Calculated properties

Crystal, Case, Functional, Remark, Result
bare (110) face of tungsten, "reaction Hf(NO3)4 → HfN4O12* (with its ring open) at a full inhibitor layer of acetylacetone (enol) (bound by Hacac → C5H7O2* + ½ H2; 2.7 per nm²), less one molecule per cell,, in-plane cell area 1.48 nm², pressure of the gas 10 Pa", transition-state theory on rev-vdW-DF2//r2SCAN+rVV10, not checked against measurements; an upper limit; with estimated vibrations, decadic logarithm of the reaction probability per incident molecule at 250 °C 0.0
"SiHCl3 + Si2H6 → SiH3SiHCl2 + SiH3Cl (silylation, gas phase)", -, transition-state theory with Eckart tunneling on ωB97M-V//ωB97X-D3(BJ), not checked against measurements, log10 of the per-collision reaction probability at 100 °C in the high-pressure limit -39.5; log10 of the per-collision reaction probability at 200 °C in the high-pressure limit -32.3; log10 of the per-collision reaction probability at 300 °C in the high-pressure limit -27.5; log10 of the per-collision reaction probability at 400 °C in the high-pressure limit -24.2
bare (111) face of copper, "reaction C6H4N3* + H2O → benzotriazole + OH* at a full inhibitor layer of benzotriazole (bound by benzotriazole → C6H4N3* + ½ H2; 4.7 per nm²), in-plane cell area 1.48 nm², pressure of the gas 10 Pa", transition-state theory on rev-vdW-DF2//r2SCAN+rVV10, r2SCAN+rVV10 missed its lab check on layers' densities and losses, decadic logarithm of the reaction probability per incident molecule at 250 °C -5.4
gas-phase reaction RuO4 + HOSiH2OSiH2OH → RuO3(OSiH2OSiH2OH)(OH), second reactant: a molecular model of a pair of neighbouring silanols; surface modeled: silica, transition-state theory with Eckart tunneling on ωB97M-V//ωB97X-D3(BJ), "not checked against measurements; a proton relay through the neighboring OH wasn't searched, and can be far lower", log10 of the per-collision reaction probability at 100 °C in the high-pressure limit -21.5; log10 of the per-collision reaction probability at 200 °C in the high-pressure limit -18.3; log10 of the per-collision reaction probability at 300 °C in the high-pressure limit -16.1; log10 of the per-collision reaction probability at 400 °C in the high-pressure limit -14.6
gas-phase ligand exchange Ni(CH2CHCH2)Cp + AlCl3 → Ni(CH2CHCH2)Cl + AlCpCl2, -, transition-state theory with Eckart tunneling on ωB97M-V//ωB97X-D3(BJ), "not checked against measurements; in ωB97M-V at 300 °C it's limited by the products' separation, so only an upper bound; overstated, as the saddle lies below the reactants", log10 of the per-collision reaction probability at 100 °C in the high-pressure limit -11.7; log10 of the per-collision reaction probability at 200 °C in the high-pressure limit -8.8; log10 of the per-collision reaction probability at 300 °C in the high-pressure limit -7.0; log10 of the per-collision reaction probability at 400 °C in the high-pressure limit -5.7
metathesis reaction SiHCl3 + Zn(C2H5)2 → SiHCl2CH2CH3 + Zn(C2H5)Cl in the gas phase, -, transition-state theory with Eckart tunneling on ωB97M-V//ωB97X-D3(BJ), not checked against measurements, log10 of the per-collision reaction probability at 100 °C in the high-pressure limit -15.9; log10 of the per-collision reaction probability at 200 °C in the high-pressure limit -13.9; log10 of the per-collision reaction probability at 300 °C in the high-pressure limit -12.5; log10 of the per-collision reaction probability at 400 °C in the high-pressure limit -11.6
bare (0001) face of ruthenium, "reaction [C4H10O3P]H* + MoCl5 → [C4H10O3P]MoCl4* + HCl at a full inhibitor layer of butylphosphonic acid (bound by BuPO3H2 → PC4H10O3* + ½ H2; 5.7 per nm²), in-plane cell area 1.57 nm², pressure of the gas 10 Pa", transition-state theory on optB88-vdW//r2SCAN+rVV10, "not checked against measurements; each molecule is taken to wait as the bound ion; from a constrained structure, not a true saddle; the reference layer relaxed to a lower form; with estimated vibrations", decadic logarithm of the reaction probability per incident molecule at 400 °C -25.6
a-HfO2 with an OH site density of 6.7 sites/nm², "reaction O-H* + MoCl5 → O-MoCl4* + HCl at a full inhibitor layer of ethanol (bound by EtOH + OH* → C2H5O* + H2O; 5.9 per nm²), less one molecule per cell,, in-plane cell area 1.19 nm², pressure of the gas 10 Pa", transition-state theory on rev-vdW-DF2//r2SCAN+rVV10, "not checked against measurements; from a constrained structure, not a true saddle; one patch of a glass that a learned potential made; with estimated vibrations", decadic logarithm of the reaction probability per incident molecule at 400 °C -5.7
pristine TiN(100), "reaction RuO4 → RuO3* + O* at a full inhibitor layer of benzenethiol (bound by PhSH → C6H5S* + ½ H2; 2.8 per nm²), less one molecule per cell,, in-plane cell area 1.78 nm², pressure of the gas 10 Pa", transition-state theory on optB88-vdW//r2SCAN+rVV10, "not checked against measurements; from a constrained structure, not a true saddle; the inhibitors move aside, over an unknown barrier; with estimated vibrations", decadic logarithm of the reaction probability per incident molecule at 250 °C 0.0
amorphous Al2O3 with 7.2 OH per nm², "reaction [C2H5O]* + Mo(NtBu)2(NMe2)2 → NMe2* + [C2H5O]Mo(NtBu)2(NMe2) (Mo(NtBu)2(NMe2)2 = bis(tert-butylimido)bis(dimethylamido)molybdenum) at a full inhibitor layer of ethanol (bound by EtOH + OH* → C2H5O* + H2O; 5.4 per nm²), 1.11 nm² cell, gas at 10 Pa", transition-state theory on HSE06-D3(BJ)//r2SCAN+rVV10, "not checked against measurements; from a constrained structure, not a true saddle; one patch of a glass that a learned potential made; the constraint may raise the top; the products lie above the transition state; the slab has a lower form; with estimated vibrations", decadic logarithm of the reaction probability per incident molecule at 250 °C -22.0
bare (110) face of molybdenum, "reaction MoO2Cl2 → MoO2Cl* + Cl* at a full inhibitor layer of (dimethylamino)trimethylsilane (bound by SiMe3(NMe2) → SiC5H14N* + ½ H2; 2.0 per nm²), in-plane cell area 1.54 nm², pressure of the gas 10 Pa", transition-state theory on rev-vdW-DF2//r2SCAN+rVV10, "not checked against measurements; an upper limit; the inhibitors move aside, over an unknown barrier; with estimated vibrations", decadic logarithm of the reaction probability per incident molecule at 400 °C 0.0
metathesis reaction SiH(CH3)3 + Si2H6 → SiH2(CH3)2 + CH3SiH2SiH3 in the gas phase, -, transition-state theory with Eckart tunneling on ωB97M-V//ωB97X-D3(BJ), not checked against measurements, log10 of the per-collision reaction probability at 100 °C in the high-pressure limit -46.3; log10 of the per-collision reaction probability at 200 °C in the high-pressure limit -37.7; log10 of the per-collision reaction probability at 300 °C in the high-pressure limit -32.1; log10 of the per-collision reaction probability at 400 °C in the high-pressure limit -28.2